Computed values

Q: What does DFT-r2SCAN give for Ca3Mg4 in I4/mmm?
A: The unscreened Drude plasma energy is 5.09 eV, the lowest unscreened intraband plasma energy over electric-field directions is 4.92 eV, the lowest plasmon energy is 9.68 eV, the Q_LSP (−ε′/ε″) at 633 nm is 1.3, the solar absorptivity of the opaque material is 23 % and the T_vis of a 10 nm film is 37 %.